DFT results

Task: estimate the vdW-DF3-opt1 result for the (110) surface plane of RuSn in No. 221 (9.0 Å slab) (remark: doubtful).
Answer: electron work function 4.8 eV

Task: estimate the WC result for the (010) surface of SnSeTe in Pnma (4.0 Å film).
Answer: electron work function 5.0 eV

Q: What does rMS-RPBEl give for a (100)-oriented slab of Sc7Y3 (~8 Å thick ({110} of the parent cubic lattice), outermost Sc replaced by Hf)?
A: The electron work function is 3.0 eV.

Task: estimate the vdW-DF result for the (001) surface plane of N2WY in No. 62 (5.2 Å slab).
Answer: electron work function 4.1 eV

Q: What does r²SCAN+SOC give for the (100) surface plane of AsCuGeZr in No. 129 (9.2 Å slab)?
A: The electron work function is 4.5 eV.

Q: What does HSE06 give for a (110)-oriented slab of MoV2 (with a thickness of about 11 Å)?
A: The electron work function is 4.9 eV.

Task: estimate the vdW-DF result for the (010) surface plane of Al3CuGe2Sc2Y in No. 38 (17.7 Å slab).
Answer: electron work function 3.1 eV

Q: What does PBEsol give for a (001)-oriented slab of N3Sc2Zr2 (film thickness ~11 Å, plane indexed on the ordered lattice, Sn replacing the outermost Zr atoms)?
A: The electron work function is 3.3 eV.

Task: estimate the r2SCAN result for the (001) surface plane of InSn2 in No. 139 (22.1 Å slab).
Answer: electron work function 4.1 eV

Task: estimate the r2SCAN result for the (110) surface plane of Ni4PdSc5 in No. 123 (8.9 Å slab).
Answer: electron work function 3.5 eV

Task: estimate the HSE06 result for the (110) surface plane of Ba3Ga2Si4 in No. 12 (7.9 Å slab).
Answer: electron work function 3.2 eV

Q: What does HSE06 give for the (110) surface of Ca3CuN2O in P4/mmm (7.4 Å film)?
A: The electron work function is 3.5 eV.